Formula & Space group & Functional & Remark & Electron effective mass m* [m_0] & experiment \\
\hline
Zn2Mg2SeTe3 & R3m & DFT (PBEsol) & - & 0.12 & - \\
Al2 In1 N5 Sc2 & C2/m, monoclinic & r²SCAN+D3(BJ)-ATM & - & 0.58 & - \\
C1 Ca1 Cs1 F1 O3 & P-6m2, hexagonal & r2SCAN meta-GGA & - & 0.53 & - \\
H1 Li1 O3 Y2 & Immm, orthorhombic & r2SCAN meta-GGA & - & 0.55 & - \\
Cd1 Hg1 Se4 Zn2 & P-42m, tetragonal & DFT (PBEsol) & doubtful: the gap is so narrow that the bands may be inverted & 0.03 & - \\
Al1 C2 Cs1 O4 S2 & P-1, triclinic & r2SCAN meta-GGA & doubtful & 2.06 & - \\
Al2 C1 Te1 & I-42d, tetragonal & mTASK & - & 0.27 & - \\
La1 S1 Te1 Tl1 & R3m, rhombohedral & DFT (PBEsol) & doubtful & 0.87 & - \\
Al4 C1 Cl6 O1 & R3m, rhombohedral & r²SCAN+D3(BJ) & - & 1.49 & - \\
F6 Hg1 Zr1 & R-3, rhombohedral & TASK & - & 0.86 & - \\
ordered Sr0.5Ca0.5O & R-3m, rhombohedral & revTPSS & - & 0.53 & - \\
S1 Se1 Sn2 Te2 & C2, monoclinic & DFT (PBEsol) & - & 0.08 & - \\
La1 Na1 S1 Se2 Sr1 & Cmcm, orthorhombic & r2SCAN meta-GGA & - & 0.63 & - \\
BaPbMgO2Br2 & Cm & r2SCAN meta-GGA & - & 0.72 & - \\
SrInAlTe4 & P4/nbm & DFT (PBEsol) & - & 0.20 & - \\
Al1 Ga4 P6 Tl1 & P3m1, trigonal & r2SCAN meta-GGA & - & 0.28 & - \\
Mg5 S2 Se2 Te1 & R3m, rhombohedral & HISS & - & 0.25 & - \\
H1 Ta1 Te2 & R3m, rhombohedral & rev-vdW-DF2 & - & 0.42 & - \\
Hg1 Rb2 Te1 & Fm-3m, cubic & r2SCAN meta-GGA & doubtful & 0.41 & - \\
Cd2 O4 Pb1 & C2/m, monoclinic & MVS & - & 0.22 & Cd2 O4 Pb1 (amorphous): electron mass 0.3 m_e \\
Ag1 Se3 Sr1 Y1 & Cmcm, orthorhombic & HLE16 & - & 0.90 & - \\
ZrGe2O6 & Cm & r2SCAN meta-GGA & doubtful & 0.88 & - \\
O3 Ru1 Ti1 & R-3, rhombohedral & r2SCAN meta-GGA & - & 1.06 & - \\
As2 Pt1 & C2/c, monoclinic & DFT-LDA & - & 0.11 & - \\